Calculated properties

Task: estimate the r2SCAN+rVV10 result for Cu2GeSeS2 in Cc.
Answer: ΔEf -0.38 eV per atom